Calculated properties

Calculations on the gas-phase dissociative electron attachment e⁻ + B(O)Me → BMe + O⁻ with CCSD(T)//ωB97X-D3(BJ) (remark: not checked against measurements) yield a thermochemical threshold energy at 0 K of 7.74 eV.